Simulation summary

orthorhombic barium platinum hydride BaPtH₄ in Immm by HSE06 → calculated least direct gap 3.25 eV
double perovskite Sr₂CaUO₆ by HSE06 → calculated least direct gap 4.17 eV
tetragonal Rh-Ir-Al compound RhIr₃Al₄ in P4/mmm by r2SCAN → energy above competing phases -1 meV/atom, states at Fermi level 0.24 per eV per atom
Co4BeGaSi2 in R-3m by r2SCAN → shear modulus 111 GPa, Young's modulus 286 GPa
double perovskite Ba₂ScNbO₆ in Fm3̄m by Slack's formula on r2SCAN's elastic constants → lattice thermal conductivity at 300 K by Slack's formula 23.4 W/(m K)
rhombohedral rubidium iodate (RbIO₃) in R3m, wavelength: 1064 by crystal optics for second-harmonic generation (r2SCAN's bands, shifted to HSE06's gap) → birefringence at 1064 nm 0.121, shortest phase-matched harmonic 320 nm
VRe2 in P-3m1 by r2SCAN → spin polarisation of the current, negative for the minority spin 0.0 %, lowest plasma frequency of any direction 7.38 eV, highest plasma frequency of any direction 7.79 eV, mean product of resistivity and mean free path 6.0 10⁻¹⁶ Ω m², resistivity times mean free path, along the best axis 5.8 10⁻¹⁶ Ω m², resistivity times mean free path, along the worst axis 6.5 10⁻¹⁶ Ω m²
orthorhombic Y-Mo-Sn compound Y₂Mo₃Sn₄ in Immm by PBEsol → formation energy -0.31 eV per atom
rhombohedral scandium zirconium carbide Sc₂ZrC₂ in R3̄m by PBEsol with the coupling to phonons → Sommerfeld coefficient γ 5.96 mJ/(mol K²)
Cr2SeSBr2 in Pmm2 by r2SCAN+rVV10, averaged at 300 K → mean hole mass 0.65 mₑ
LiMgPb in P-62m by a learned potential, which relaxed it where DFT didn't → volume, as a learned potential alone relaxes it 22.27 Å³ per atom, formation energy, as a learned potential alone relaxes it -0.274 eV per atom, energy above rivals, as a learned potential alone relaxes it 13 meV per atom
tetragonal KBrCl₄ in I4/mcm by HSE06 → calculated least direct gap 3.23 eV
hexagonal Mo₃SiP₂ in P6̄2m by r2SCAN → phonon-limited resistivity at 300 K along the best direction in r2SCAN 13.33 μΩ cm, ratio of the highest to the lowest resistivity by direction in r2SCAN 1.97, phonon-limited resistivity at 77 K by Ziman's formula in r2SCAN 1.89 μΩ cm, rise of the phonon-limited resistivity with temperature at 300 K 0.41 % per K, Drude lifetime of the electrons at 300 K in r2SCAN 12.1 fs, plasma energy in r2SCAN 4.51 eV
hexagonal Pa-Zn compound PaZn₃ in P6₃/mmc by r2SCAN → phonon-limited resistivity at 300 K along the best direction 52.50 μΩ cm
rhombohedral NaNbTeS in R3m by HSE06 → calculated least direct gap 1.45 eV
hexagonal Ac-Ir compound Ac₃Ir in P6̄m2 by r2SCAN → density 9.34 g/cm³, cohesive energy 4.73 eV/atom